PBEsol ΔSCF on r2SCAN+rVV10 geometries predicts that a Cl atom (bonded to Si, and to Si of the surface) of intact adsorbed SiMe3Cl on bare (0001) face of beta-Si3N4 (coverage 0.67 per nm²) (remark: not checked against measurements; the surface is metastable, as it has a lower form; at best metastable, as a reacted form is lower) has a core-level Cl 2p3/2 binding-energy shift (relative to Cl bonded to Si in gaseous SiMe3Cl) of 1.02 eV. r2SCAN ΔSCF on r2SCAN+rVV10 geometries gives a Cl atom (in Cl4Si2; bonded to Si; one of 4 alike) of the adsorbed product of the step O-H* + O-Si(SiCl3)Cl2* → (O)2Si(SiCl3)Cl* + HCl (earlier: Si2Cl6 binds at O-H and loses Cl as HCl; SiCl3 = trichlorosilyl) on a-InGaZnO4 (6.9 OH/nm²) (coverage 0.86 per nm²) (remark: not checked against measurements; one small patch, and a learned potential made the glass; the surface is metastable, as it has a lower form; the product may have lower forms) a core-level Cl 2p3/2 binding-energy shift (relative to Cl bonded to Si in gaseous Si2Cl6) of -1.23 eV, an initial-state part of the Cl 2p3/2 shift (relative to Cl bonded to Si in gaseous Si2Cl6) of -0.48 eV and a final-state (screening) part of the Cl 2p3/2 shift (relative to Cl bonded to Si in gaseous Si2Cl6) of -0.75 eV. HSE06 ΔSCF on r2SCAN+rVV10 geometries gives a Cl atom (bonded to Hf, and to 2 Zr of the surface) of intact adsorbed HfCl4 on bare (-111) surface of monoclinic ZrO2 (coverage 0.75 per nm²) (remark: not checked against measurements; partly dissociated, with a bond stretched by over 18%) a core-level Cl 2p3/2 binding-energy shift (relative to Cl bonded to Hf in gaseous HfCl4) of -2.49 eV. r2SCAN ΔSCF on r2SCAN+rVV10 geometries predicts that a Cl atom (bonded to S, and to Ru of the surface) of intact adsorbed SOCl2 on bare (110) face of RuAl (coverage 1.00 per nm²) (remark: not checked against measurements; partly dissociated, with a bond stretched by over 18%; at best metastable, as a reacted form is lower) has a core-level Cl 2p3/2 binding-energy shift (relative to Cl bonded to S in gaseous SOCl2, after adding the adsorbate-free surface's work function) of -3.70 eV, an initial-state part of the Cl 2p3/2 shift (relative to Cl bonded to S in gaseous SOCl2, after adding the adsorbate-free surface's work function) of -0.69 eV and a final-state (screening) part of the Cl 2p3/2 shift (relative to Cl bonded to S in gaseous SOCl2, after adding the adsorbate-free surface's work function) of -3.01 eV. HSE06 ΔSCF on r2SCAN+rVV10 geometries predicts that a Cl atom (in Cl3Hf; bonded to Hf) of the adsorbed product of the step O-H* + HfCl4 → O-HfCl3* + HCl on monoclinic HfO2(-111) hydroxylated to 2.3 bridged and 2.3 terminal OH groups/nm² (coverage 0.76 per nm²) (remark: not checked against measurements; the product may have lower forms) has a core-level Cl 2p3/2 binding-energy shift (relative to Cl bonded to Hf in gaseous HfCl4) of -2.34 eV. r2SCAN ΔSCF on r2SCAN+rVV10 geometries gives a Cl atom (bonded to Nb; Cl-Nb 2.26 Å) of intact adsorbed NbCl5 on α-cristobalite SiO2 (101) with silanol number α_OH = 4.9 nm⁻² (single silanols) (coverage 0.61 per nm²) (remark: not checked against measurements) a core-level Cl 2p3/2 binding-energy shift (relative to Cl bonded to Nb in gaseous NbCl5, 2.27 Å from its heavy neighbour) of -0.81 eV, an initial-state part of the Cl 2p3/2 shift (relative to Cl bonded to Nb in gaseous NbCl5, 2.27 Å from its heavy neighbour) of -0.10 eV and a final-state (screening) part of the Cl 2p3/2 shift (relative to Cl bonded to Nb in gaseous NbCl5, 2.27 Å from its heavy neighbour) of -0.71 eV. PBEsol ΔSCF on r2SCAN+rVV10 geometries predicts that a Cl atom (in Cl3Hf; bonded to Hf, and to Ru of the surface; one of 2 alike) of the adsorbed product of the step HfCl4 → HfCl3* + Cl* on (2×2)-O_hcp/Ru(0001) at θ_O = 0.25 (coverage 0.99 per nm²) (remark: not checked against measurements; the product may have lower forms) has a core-level Cl 2p3/2 binding-energy shift (relative to Cl bonded to Hf in gaseous HfCl4, after adding the adsorbate-free surface's work function) of -2.27 eV. r2SCAN ΔSCF on r2SCAN+rVV10 geometries gives a Cl atom (in ClMoO2; bonded to Mo) of the adsorbed product of the step O-H* + MoO2Cl2 → O-MoO2Cl* + HCl on Ge(100)-(2×1), with one OH and one H on each dimer, and every OH on the same side of the row (coverage 0.78 per nm²) (remark: not checked against measurements; the product may have lower forms; less sure, as electrons probably drifted into a level that the hole pulls down) a core-level Cl 2p3/2 binding-energy shift (relative to Cl bonded to Mo in gaseous MoO2Cl2) of -2.76 eV and a final-state (screening) part of the Cl 2p3/2 shift (relative to Cl bonded to Mo in gaseous MoO2Cl2) of -1.48 eV. RPBE ΔSCF on r2SCAN+rVV10 geometries gives a Cl atom (bonded to 3 Mo of the surface) of reacted AlCl3 (split into AlCl2 (on O) and Cl (on Mo)) on Mo(110) with half a monolayer of O adsorbed at three-fold hollows in a (2×1) pattern (coverage 0.89 per nm²) (remark: not checked against measurements; other products may be lower) a core-level Cl 2p3/2 binding-energy shift (relative to Cl bonded to Al in gaseous AlCl3, after adding the adsorbate-free surface's work function) of -2.40 eV. r2SCAN ΔSCF on r2SCAN+rVV10 geometries predicts that a Cl atom (bonded to Sn; Cl-Sn 2.39 Å; one of 2 alike) of intact adsorbed SnCl4 on a-Al2O3 (7.2 OH/nm²) (coverage 0.90 per nm²) (remark: not checked against measurements; one small patch, and a learned potential made the glass; the surface is metastable, as it has a lower form) has a core-level Cl 2p3/2 binding-energy shift (relative to Cl bonded to Sn in gaseous SnCl4) of -2.40 eV, an initial-state part of the Cl 2p3/2 shift (relative to Cl bonded to Sn in gaseous SnCl4) of -1.40 eV and a final-state (screening) part of the Cl 2p3/2 shift (relative to Cl bonded to Sn in gaseous SnCl4) of -1.00 eV. r2SCAN ΔSCF on r2SCAN+rVV10 geometries predicts that a Cl atom (bonded to Si, and to Ti of the surface; one of 2 alike) of intact adsorbed SiH2Cl2 on bare (100) face of TiN (coverage 0.86 per nm²) (remark: not checked against measurements; at best metastable, as a reacted form is lower) has a core-level Cl 2p3/2 binding-energy shift (relative to Cl bonded to Si in gaseous SiH2Cl2, after adding the adsorbate-free surface's work function) of -3.81 eV, an initial-state part of the Cl 2p3/2 shift (relative to Cl bonded to Si in gaseous SiH2Cl2, after adding the adsorbate-free surface's work function) of -1.15 eV and a final-state (screening) part of the Cl 2p3/2 shift (relative to Cl bonded to Si in gaseous SiH2Cl2, after adding the adsorbate-free surface's work function) of -2.66 eV. r2SCAN ΔSCF on r2SCAN+rVV10 geometries gives a Cl atom (bonded to Si, and to Si of the surface) of intact adsorbed SiMeCl3 on clean (010)-oriented NiSi surface (Pnma convention, b shorter than a and c) (coverage 0.89 per nm²) (remark: not checked against measurements; the thin slab distorts; the surface is metastable, as it has a lower form; at best metastable, as a reacted form is lower) a core-level Cl 2p3/2 binding-energy shift (relative to Cl bonded to Si in gaseous SiMeCl3, after adding the adsorbate-free surface's work function) of -1.81 eV, an initial-state part of the Cl 2p3/2 shift (relative to Cl bonded to Si in gaseous SiMeCl3, after adding the adsorbate-free surface's work function) of 1.10 eV and a final-state (screening) part of the Cl 2p3/2 shift (relative to Cl bonded to Si in gaseous SiMeCl3, after adding the adsorbate-free surface's work function) of -2.91 eV. PBEsol ΔSCF on r2SCAN+rVV10 geometries predicts that a Cl atom (in Cl2OP; bonded to P, and to Cu of the surface) of reacted POCl3 (split into Cl2OP (on Cu) and Cl (on Cu)) on bare Cu(111) (coverage 1.14 per nm²) (remark: not checked against measurements; other products may be lower) has a core-level Cl 2p3/2 binding-energy shift (relative to Cl bonded to P in gaseous POCl3, after adding the adsorbate-free surface's work function) of -3.52 eV. PBEsol ΔSCF on r2SCAN+rVV10 geometries gives a Cl atom (bonded to Al of the surface; Cl-surface Al 2.18 Å) of the adsorbed product of the step MoO2Cl* → MoO2* + Cl* (earlier: MoO2Cl2 dissociates at its bond to Cl) on uncovered (111) face of aluminum (coverage 0.91 per nm²) (remark: not checked against measurements; the product may have lower forms) a core-level Cl 2p3/2 binding-energy shift (relative to Cl bonded to Mo in gaseous MoO2Cl2, after adding the adsorbate-free surface's work function) of -4.30 eV. PBEsol ΔSCF on r2SCAN+rVV10 geometries gives a Cl atom (in Cl3Hf; bonded to Hf, and to Ti of the surface; one of 2 alike) of the adsorbed product of the step HfCl4 → HfCl3* + Cl* on clean rutile-TiO2(110) slab (coverage 0.87 per nm²) (remark: not checked against measurements; the product may have lower forms) a core-level Cl 2p3/2 binding-energy shift (relative to Cl bonded to Hf in gaseous HfCl4) of -1.82 eV.